1. double perovskite La2FeCrO6 (space group R-3): PBE volume 12.1 Å³ per atom
2. Ca2LuNi9 (space group R-3m): r2SCAN formation energy -0.21 eV per atom
3. orthorhombic LiTbO2 (space group No. 62): HSE06 (remark: 4f levels left out) calculated band gap 6.24 eV
4. Sr3In2P4 (space group Pnnm): r2SCAN volume 27.1 Å³ per atom
5. rhombohedral TlNdSe2 (space group No. 166): HSE06+D3 (remark: 4f moments left out) net magnetic moment 0.00 μB per atom
6. tetragonal BeV2O6 (space group No. 122): r2SCAN net magnetic moment 0.00 μB per atom
7. monoclinic RbCuCrF6 (space group No. 5): a test of r2SCAN+rVV10's magnetic order (no splitting calculated) mean altermagnetic splitting in HSE06 0.000 eV
8. hexagonal Ti3Cd5B4 (space group No. 187): r2SCAN formation energy -0.57 eV per atom
9. tetragonal Ba2ReO4 (space group No. 139): r2SCAN+rVV10 density 8.10 g/cm³, energy above competing phases -5 meV/atom, cohesive energy 5.97 eV/atom
10. trigonal BaBi2O6 (space group No. 162): DD-r2SCANH with spin-orbit coupling calculated band gap 3.81 eV [measured: optical gap = 1.93 eV (diffuse reflectance)]
11. Pd6Bi3Sb (space group Pmm2): r2SCAN density 11.59 g/cm³, energy above competing phases 62 meV/atom, cohesive energy 3.69 eV/atom, states at Fermi level 0.41 per eV per atom
12. hexagonal GdReN3 (space group No. 194): r2SCAN largest atomic moment 6.85 μB, magnetisation 0.00 T, size of the spin polarisation at Fermi level 0.0 %, lead of parallel spins over the best other order -1 meV per magnetic atom